crystal & symmetry & system & functional & theoretical energy gap [eV] \\
\hline
GeAsSe & - & 2D form, in-plane uniaxial ε = +1%, ⊥ shortest lattice translation & HSE06@PBE & 2.53 \\
monoclinic hafnium zirconium nitride Hf2Zr5N7 & #12 & ε_biax = +1.2% in the (010) plane & PBE & 0.00 \\
monoclinic lead tin titanium oxide Pb3Sn2TiO9 & #6 & ε_biax = +1.6% in the (001) plane & SCAN & 2.13 \\
In2GaAlO6 & R3 & - & PBE0 & 4.26 \\
trigonal hafnium tin sulfide HfSnS4 & #164 & P = 1 GPa & LDA & 0.57 \\
trigonal ordered W0.5Mo0.5N & #164 & ε_biax = -2% in the (0001) plane & PBEsol & 0.00 \\
tetragonal Rh-Pd compound RhPd & #123 & - & r2SCAN & 0.00 \\
cubic K-Sn compound KSn2 & #227 & using the KBi2 cell parameters & PBE+D3(BJ) & 0.00 \\
tetragonal cobalt platinum silicide CoPtSi2 & #123 & - & RPBE & 0.00 \\
trigonal ordered Ga0.5Al0.5N & #156 & ε_biax = -2% in the (0001) plane & PBEsol & 2.74 \\
tetragonal ordered W0.5Mo0.5O3 & #99 & - & HSE06@PBE & 1.81 \\
trigonal yttrium scandium gallium nitride YScGaN3 & #156 & ε_biax = +1.5% in the (0001) plane & PBE & 0.88 \\